Calculated properties

Calculations on Co₂PtNiN (P4/mmm) (at p = 10 GPa) with r2SCAN yield an elastic constant C13 of 176.3 GPa, an elastic constant C33 of 453.8 GPa, an elastic constant C44 of 76.04 GPa, a largest spin moment on one atom of 1.714 μB, a Poisson's ratio (Hill average) of 0.333 and a longitudinal speed of sound in a polycrystal of 5.834 km/s.
With r2SCAN, we obtain for Cu2ZnO3 (P-3m1) an energy of formation of -0.88 eV per atom.
With r2SCAN, we obtain for NaZnSb (P4/nmm) (biaxially strained by +1.5% in the (001) plane) a strain normal to the (001) plane of -1.036 %.
Calculations on Sr₂NiO₃I (P4/nmm) with PBEsol yield a lowest optical phonon at the zone centre (negative if imaginary) of 33.12 cm⁻¹.